Calculated properties

With r²SCAN+rVV10, we obtain for α-PbO2-type TiO2 with 1 Ga for Ti and 1 Sb for Ti in 8 formula units (lowest arrangement found, stress-free, space group C2) (remark: not checked against measurements; the α-PbO2-type cell's phonons weren't tested) an average Ga bond length of 1.978 Å, an effective number of nearest neighbors around Ga of 5.7, an average Ti bond length of 1.945 Å, an effective number of nearest neighbors around Ti of 5.6, an average Sb bond length of 1.979 Å and an effective number of nearest neighbors around Sb of 6.

With ωB97M-V//ωB97X-D3(BJ), we obtain for the gas-phase dissociation Si(OMe)3(OCH2CF3)⁺ → Si(OMe)3 + OCH2CF3⁺ (rearranged) (remark: not checked against measurements) a fragmentation energy at 0 K of 3.52 eV.

Calculations on CH2CHO → HCO + CH2 (gas phase) (parent molecule: vinoxy radical) with B2GP-PLYP-D3(BJ)//ωB97X-D3(BJ) (remark: not checked against measurements) yield a bond cleavage energy at 0 K of 4.13 eV.

Calculations on the gas-phase reaction MoOCl4 + SiF(OH)(OSiH3)2 → MoO(OSiF(OSiH3)2)Cl3 + HCl (second reactant: a molecular model of a silanol beside a fluoride; surface modeled: silica) with PBE0-D3(BJ)//ωB97X-D3(BJ) (remark: not checked against measurements) yield a ΔH_rxn at 298 K of -16.1 kJ/mol.